perovskite polymorph of SrTiO$_3$, (001) film at +1% biaxial strain, space group Ima2, pseudocubic axes a ≤ b / PBEsol on r²SCAN+rVV10 geometries (remark: not checked against measurements) / average oxygen Born charge along a: -3.07 e / average Z*$_{bb}$(O): -3.07 e / avg. O Born effective charge (BEC, cc component): -3.24 e
rutile-phase TiO$_2$ with 1 substitutional Sn on the Ti sublattice per 8-formula-unit supercell, (101) film clamped to the lattice of SnO2, space group P1, the ideal rutile cell's axes / PBEsol on r²SCAN+rVV10 geometries (remark: not checked against measurements; for one orientation of the dopants) / average oxygen Born charge along a: -2.64 e / average Z*$_{bb}$(O): -2.63 e / avg. O Born effective charge (BEC, cc component): -3.48 e
TiO$_2$/SnO$_2$ superlattice (rutile phase, (001) stacking), 3 and 1 cation planes in turn, stress-free, space group Imma, the ideal rutile cell's axes a ≤ b / PBEsol on r²SCAN+rVV10 geometries (remark: not checked against measurements) / average oxygen Born charge along a: -2.78 e / average Z*$_{bb}$(O): -2.78 e / avg. O Born effective charge (BEC, cc component): -3.29 e
rutile-phase TiO$_2$ with 1 substitutional Sn on the Ti sublattice per 8-formula-unit supercell, (101) film clamped to the lattice of MoO2, space group P1, the ideal rutile cell's axes / PBEsol on r²SCAN+rVV10 geometries (remark: not checked against measurements; for one orientation of the dopants) / average oxygen Born charge along a: -2.58 e / average Z*$_{bb}$(O): -2.71 e / avg. O Born effective charge (BEC, cc component): -3.49 e
perovskite polymorph of SrZrO$_3$, (001) film at 0% biaxial strain, space group Pnma, pseudocubic axes a ≤ b / PBEsol on r²SCAN+rVV10 geometries (remark: not checked against measurements) / average oxygen Born charge along a: -2.82 e / average Z*$_{bb}$(O): -2.80 e / avg. O Born effective charge (BEC, cc component): -2.82 e
perovskite polymorph of BaSnO$_3$, (001) film at -3% biaxial strain, space group I4/mcm, pseudocubic axes a ≤ b / PBEsol on r²SCAN+rVV10 geometries (remark: not checked against measurements) / average oxygen Born charge along a: -2.38 e / average Z*$_{bb}$(O): -2.38 e / avg. O Born effective charge (BEC, cc component): -2.43 e
rutile-phase TiO$_2$ with 3 substitutional Sn on the Ti sublattice per 8-formula-unit supercell, one quasi-random cell, stress-free, space group Imm2, the ideal rutile cell's axes a ≤ b / PBEsol on r²SCAN+rVV10 geometries (remark: not checked against measurements; functionals give different space groups) / average oxygen Born charge along a: -2.64 e / average Z*$_{bb}$(O): -2.64 e / avg. O Born effective charge (BEC, cc component): -3.14 e
rutile-type TiO$_2$ with 1 substitutional Mg on the Ti sublattice and 1 vacancy on the O sublattice per 8-formula-unit cell, lowest arrangement found, (101) film clamped to the lattice of IrO2, space group P1, the ideal rutile cell's axes / PBEsol on r²SCAN+rVV10 geometries (remark: not checked against measurements; for one orientation of the dopants) / average oxygen Born charge along a: -2.82 e / average Z*$_{bb}$(O): -2.71 e / avg. O Born effective charge (BEC, cc component): -3.16 e
Ruddlesden-Popper Sr5Ti4O13, (001) film at -0.5% biaxial strain, space group Ccce, the ideal Ruddlesden-Popper cell's axes a ≤ b / PBEsol on r²SCAN+rVV10 geometries (remark: not checked against measurements) / average oxygen Born charge along a: -3.18 e / average Z*$_{bb}$(O): -3.18 e / avg. O Born effective charge (BEC, cc component): -2.97 e
anatase TiO$_2$ supercell of 16 formula units with 1 Ti replaced by Zn and 1 O vacancy, lowest arrangement found, stress-free, space group Pm, the ideal anatase cell's axes a ≤ b / PBEsol on r²SCAN+rVV10 geometries (remark: not checked against measurements) / average oxygen Born charge along a: -3.21 e / average Z*$_{bb}$(O): -2.97 e / avg. O Born effective charge (BEC, cc component): -2.80 e
Ba$_3$Hf$_2$O$_7$ member of the Ruddlesden-Popper homologous series, (001) film at 0% biaxial strain, space group I4/mmm, the ideal Ruddlesden-Popper cell's axes a ≤ b / PBEsol on r²SCAN+rVV10 geometries (remark: not checked against measurements) / average oxygen Born charge along a: -2.78 e / average Z*$_{bb}$(O): -2.78 e / avg. O Born effective charge (BEC, cc component): -2.78 e
perovskite BaTiO3, (110) film at -2% biaxial strain, space group Amm2, pseudocubic axes a ≤ b / PBEsol on r²SCAN+rVV10 geometries (remark: not checked against measurements) / average oxygen Born charge along a: -3.01 e / average Z*$_{bb}$(O): -3.01 e / avg. O Born effective charge (BEC, cc component): -3.26 e
rutile-phase TiO$_2$ doped substitutionally with 1 La in place of Ti and interstitially with 1 H per 8 formula units, lowest arrangement found, stress-free, space group P1, the ideal rutile cell's axes a ≤ b / PBEsol on r²SCAN+rVV10 geometries (remark: not checked against measurements; the rutile cell is partly reconstructed) / average oxygen Born charge along a: -2.52 e / average Z*$_{bb}$(O): -2.61 e / avg. O Born effective charge (BEC, cc component): -3.13 e / average hydrogen Born charge along a: 0.51 e / average Z*$_{bb}$(H): 0.45 e / avg. H Born effective charge (BEC, cc component): 0.35 e
CaTiO$_3$ in the perovskite structure with 3 La and 3 Al substituting for Ca and Ti, respectively, per 8 f.u., one quasi-random cell, stress-free, space group P1, pseudocubic axes a ≤ b ≤ c / PBEsol on r²SCAN+rVV10 geometries (remark: not checked against measurements) / average oxygen Born charge along a: -2.79 e / average Z*$_{bb}$(O): -2.82 e / avg. O Born effective charge (BEC, cc component): -2.74 e
perovskite polymorph of NdLuO$_3$, stress-free, space group Pnma, pseudocubic axes a ≤ b ≤ c / PBEsol on r²SCAN+rVV10 geometries (remark: not checked against measurements) / average oxygen Born charge along a: -2.67 e / average Z*$_{bb}$(O): -2.67 e / avg. O Born effective charge (BEC, cc component): -2.43 e
SrTiO$_3$ in the perovskite structure with 2 La and 2 Ga substituting for Sr and Ti, respectively, per 8 f.u., one quasi-random cell, stress-free, space group Amm2, pseudocubic axes a ≤ b ≤ c / PBEsol on r²SCAN+rVV10 geometries (remark: not checked against measurements; its symmetry isn't settled) / average oxygen Born charge along a: -3.00 e / average Z*$_{bb}$(O): -2.98 e / avg. O Born effective charge (BEC, cc component): -2.98 e
TiO$_2$ in the rutile structure with Al on 1 of the Ti sites and F on 1 of the O sites in 16 formula units, lowest arrangement found, stress-free, space group Cm, the ideal rutile cell's axes a ≤ b / PBEsol on r²SCAN+rVV10 geometries (remark: not checked against measurements) / average oxygen Born charge along a: -2.96 e / average Z*$_{bb}$(O): -2.96 e / avg. O Born effective charge (BEC, cc component): -3.64 e / average fluorine Born charge along a: -1.66 e / average Z*$_{bb}$(F): -1.66 e / avg. F Born effective charge (BEC, cc component): -1.67 e
rutile-phase TiO$_2$ doped substitutionally with 1 Ca in place of Ti and interstitially with 2 H per 8 formula units, lowest arrangement found, stress-free, space group Cm, the ideal rutile cell's axes a ≤ b / PBEsol on r²SCAN+rVV10 geometries (remark: not checked against measurements) / average oxygen Born charge along a: -2.67 e / average Z*$_{bb}$(O): -2.86 e / avg. O Born effective charge (BEC, cc component): -3.00 e / average hydrogen Born charge along a: 0.82 e / average Z*$_{bb}$(H): 0.52 e / avg. H Born effective charge (BEC, cc component): 0.33 e
rutile-type TiO$_2$ with 2 substitutional Y on the Ti sublattice and 1 vacancy on the O sublattice per 8-formula-unit cell, lowest arrangement found, (110) film at 0% biaxial strain, space group Imm2, the ideal rutile cell's axes a ≤ b / PBEsol on r²SCAN+rVV10 geometries (remark: not checked against measurements; for one orientation of the dopants) / average oxygen Born charge along a: -2.60 e / average Z*$_{bb}$(O): -2.60 e / avg. O Born effective charge (BEC, cc component): -2.99 e
perovskite polymorph of KTaO$_3$, (001) film at +3% biaxial strain, space group Amm2, pseudocubic axes a ≤ b / PBEsol on r²SCAN+rVV10 geometries (remark: not checked against measurements) / average oxygen Born charge along a: -2.77 e / average Z*$_{bb}$(O): -2.77 e / avg. O Born effective charge (BEC, cc component): -3.15 e
Sr$_3$Zr$_2$O$_7$ member of the Ruddlesden-Popper homologous series, (001) film at +2% biaxial strain, space group Cmc21, the ideal Ruddlesden-Popper cell's axes a ≤ b / PBEsol on r²SCAN+rVV10 geometries (remark: not checked against measurements) / average oxygen Born charge along a: -2.68 e / average Z*$_{bb}$(O): -2.68 e / avg. O Born effective charge (BEC, cc component): -2.65 e
anatase TiO$_2$ supercell of 8 formula units with 2 Ti replaced by Dy and 1 O vacancy, lowest arrangement found, stress-free, space group P1, the ideal anatase cell's axes a ≤ b / PBEsol on r²SCAN+rVV10 geometries (remark: not checked against measurements; the anatase cell is probably only metastable; the anatase cell is partly reconstructed) / average oxygen Born charge along a: -2.61 e / average Z*$_{bb}$(O): -2.47 e / avg. O Born effective charge (BEC, cc component): -2.62 e
perovskite polymorph of PbHfO$_3$, stress-free, space group R3c, pseudocubic axes a ≤ b ≤ c / PBEsol on r²SCAN+rVV10 geometries (remark: not checked against measurements) / average oxygen Born charge along a: -3.06 e / average Z*$_{bb}$(O): -3.06 e / avg. O Born effective charge (BEC, cc component): -3.06 e
rutile TiO2 with 6 Ge for Ti in 8 formula units, one quasi-random cell, stress-free, space group Imm2, the ideal rutile cell's axes a ≤ b / PBEsol on r²SCAN+rVV10 geometries (remark: not checked against measurements) / average oxygen Born charge along a: -2.33 e / average Z*$_{bb}$(O): -2.33 e / avg. O Born effective charge (BEC, cc component): -2.57 e
rutile-type TiO$_2$ with 2 substitutional Al on the Ti sublattice and 1 vacancy on the O sublattice per 8-formula-unit cell, lowest arrangement found, (110) film strained 50% of the way to the lattice of IrO2, space group Cm, the ideal rutile cell's axes a ≤ b / PBEsol on r²SCAN+rVV10 geometries (remark: not checked against measurements) / average oxygen Born charge along a: -2.57 e / average Z*$_{bb}$(O): -2.57 e / avg. O Born effective charge (BEC, cc component): -2.95 e
perovskite KNbO3, (001) film at -1% biaxial strain, space group Cm, pseudocubic axes a ≤ b / PBEsol on r²SCAN+rVV10 geometries (remark: not checked against measurements; functionals give different space groups) / average oxygen Born charge along a: -3.27 e / average Z*$_{bb}$(O): -3.27 e / avg. O Born effective charge (BEC, cc component): -2.74 e
anatase TiO$_2$ supercell of 16 formula units with 1 Ti replaced by Ba and 1 O vacancy, lowest arrangement found, stress-free, space group P1, the ideal anatase cell's axes a ≤ b / PBEsol on r²SCAN+rVV10 geometries (remark: not checked against measurements; the anatase cell is partly reconstructed) / average oxygen Born charge along a: -3.16 e / average Z*$_{bb}$(O): -2.98 e / avg. O Born effective charge (BEC, cc component): -2.74 e
rocksalt MgO with 2 Mg replaced by Be in a supercell of 16 formula units, one quasi-random cell, (111) film at -2% biaxial strain, space group P1, pseudocubic axes a ≤ b ≤ c / PBEsol on r²SCAN+rVV10 geometries (remark: not checked against measurements) / average oxygen Born charge along a: -1.96 e / average Z*$_{bb}$(O): -1.96 e / avg. O Born effective charge (BEC, cc component): -1.96 e
rutile-type TiO$_2$ with 1 substitutional Zn on the Ti sublattice and 1 vacancy on the O sublattice per 8-formula-unit cell, lowest arrangement found, stress-free, space group Cm, the ideal rutile cell's axes a ≤ b / PBEsol on r²SCAN+rVV10 geometries (remark: not checked against measurements) / average oxygen Born charge along a: -2.76 e / average Z*$_{bb}$(O): -2.76 e / avg. O Born effective charge (BEC, cc component): -3.19 e
Sr$_3$Ti$_2$O$_7$ member of the Ruddlesden-Popper homologous series, (001) film at +1% biaxial strain, space group I4/mmm, the ideal Ruddlesden-Popper cell's axes a ≤ b / PBEsol on r²SCAN+rVV10 geometries (remark: not checked against measurements) / average oxygen Born charge along a: -3.03 e / average Z*$_{bb}$(O): -3.03 e / avg. O Born effective charge (BEC, cc component): -2.85 e
anatase TiO2 with 1 Sc for Ti and 1 Cl for O in 8 formula units, lowest arrangement found, stress-free, space group P1, the ideal anatase cell's axes a ≤ b / PBEsol on r²SCAN+rVV10 geometries (remark: not checked against measurements; functionals give different space groups) / average oxygen Born charge along a: -3.14 e / average Z*$_{bb}$(O): -2.85 e / avg. O Born effective charge (BEC, cc component): -2.83 e / average chlorine Born charge along a: -0.35 e / average Z*$_{bb}$(Cl): -2.14 e / avg. Cl Born effective charge (BEC, cc component): -0.94 e
perovskite polymorph of NaTaO$_3$, (001) film at -3% biaxial strain, space group Pna21, pseudocubic axes a ≤ b / PBEsol on r²SCAN+rVV10 geometries (remark: not checked against measurements) / average oxygen Born charge along a: -3.06 e / average Z*$_{bb}$(O): -3.06 e / avg. O Born effective charge (BEC, cc component): -2.98 e